Calculated properties

compound	symmetry	case	theory	spin polarization near EF [%]	total spin moment ms of the cell [Bohr magnetons]	maximum site-projected spin moment [Bohr magnetons]
InCoF₆	R3̄	neutral In antisite on the Co site, 32 atoms/cell	r²SCAN	-99.96	12	3.219